r2SCAN+rVV10 gives CuMgAlTe3 (space group P21/c) a volume of 26.7 Å³/atom. r2SCAN+rVV10 gives NdBiPtO6 (space group P-31c) (no spin) a density of 8.45 g/cm³. DFT (r2SCAN) predicts that ZnHfN (space group P4/nmm) has a net magnetic moment of 0.00 μB/atom. DFT (r2SCAN) predicts that Sr4Be4Si19 (space group I-43m) has a density of 3.02 g/cm³ and a cohesive energy of 4.27 eV/atom.